In₂HfS₃ (P2₁/m), negative charge carriers (e⁻) | r2SCAN + spin-orbit coupling (remark: The undoped crystal's own electrons and holes change the coefficient by 10 μV/K or more up to 10¹⁹ per cm³ at 300 K, up to 10²⁰ at 600 K and up to 10²⁰ at 900 K, and the second set's often at heavier doping and lower temperature too. Those values hang on the gap, and on giving electrons and holes the same relaxation time. r2SCAN usually makes a gap too narrow. HSE06 gives these bands a gap of 0.11 eV) | Seebeck coefficient α for a doping density of 1e+18/cm³ at 600 K: -26 μV K⁻¹ | Seebeck coefficient α for a doping density of 1e+19/cm³ at 600 K: -49 μV K⁻¹ | Seebeck coefficient α for a doping density of 1e+20/cm³ at 600 K: -141 μV K⁻¹ | Seebeck coefficient α for a doping density of 1e+21/cm³ at 600 K: -69 μV K⁻¹
In₂TeSe₄ (I4/m), negative charge carriers (e⁻) | HSE06 + spin-orbit coupling | Seebeck coefficient α for a doping density of 1e+18/cm³ at 600 K: -516 μV K⁻¹ | Seebeck coefficient α for a doping density of 1e+19/cm³ at 600 K: -320 μV K⁻¹ | Seebeck coefficient α for a doping density of 1e+20/cm³ at 600 K: -145 μV K⁻¹ | Seebeck coefficient α for a doping density of 1e+21/cm³ at 600 K: -64 μV K⁻¹
SrCl₂·6H₂O (P321), negative charge carriers (e⁻) | HSE06 + spin-orbit coupling | Seebeck coefficient α for a doping density of 1e+18/cm³ at 600 K: -484 μV K⁻¹ | Seebeck coefficient α for a doping density of 1e+19/cm³ at 600 K: -289 μV K⁻¹ | Seebeck coefficient α for a doping density of 1e+20/cm³ at 600 K: -117 μV K⁻¹
Cd₄ZnO₅ (I4), negative charge carriers (e⁻) | HSE06 + spin-orbit coupling | Seebeck coefficient α for a doping density of 1e+18/cm³ at 600 K: -361 μV K⁻¹ | Seebeck coefficient α for a doping density of 1e+19/cm³ at 600 K: -176 μV K⁻¹ | Seebeck coefficient α for a doping density of 1e+20/cm³ at 600 K: -53 μV K⁻¹
CsCd(NO2)3 (R3), holes | HSE06 + spin-orbit coupling | Seebeck coefficient α for a doping density of 1e+18/cm³ at 600 K: 766 μV K⁻¹ | Seebeck coefficient α for a doping density of 1e+19/cm³ at 600 K: 568 μV K⁻¹ | Seebeck coefficient α for a doping density of 1e+20/cm³ at 600 K: 370 μV K⁻¹ | Seebeck coefficient α for a doping density of 1e+21/cm³ at 600 K: 171 μV K⁻¹
BaTa₂O₃(PO₄)₂ (R3̄m), negative charge carriers (e⁻) | r2SCAN + spin-orbit coupling | Seebeck coefficient α for a doping density of 1e+18/cm³ at 600 K: -625 μV K⁻¹ | Seebeck coefficient α for a doping density of 1e+19/cm³ at 600 K: -428 μV K⁻¹ | Seebeck coefficient α for a doping density of 1e+20/cm³ at 600 K: -242 μV K⁻¹ | Seebeck coefficient α for a doping density of 1e+21/cm³ at 600 K: -141 μV K⁻¹
anti-Ruddlesden-Popper Ca₄Sb₂O, negative charge carriers (e⁻) | HSE06 + spin-orbit coupling | Seebeck coefficient α for a doping density of 1e+18/cm³ at 600 K: -434 μV K⁻¹ | Seebeck coefficient α for a doping density of 1e+19/cm³ at 600 K: -242 μV K⁻¹ | Seebeck coefficient α for a doping density of 1e+20/cm³ at 600 K: -91 μV K⁻¹
SeO₂ (P2₁2₁2₁), negative charge carriers (e⁻) | r2SCAN + spin-orbit coupling | Seebeck coefficient α for a doping density of 1e+18/cm³ at 600 K: -760 μV K⁻¹ | Seebeck coefficient α for a doping density of 1e+19/cm³ at 600 K: -562 μV K⁻¹ | Seebeck coefficient α for a doping density of 1e+20/cm³ at 600 K: -365 μV K⁻¹ | Seebeck coefficient α for a doping density of 1e+21/cm³ at 600 K: -177 μV K⁻¹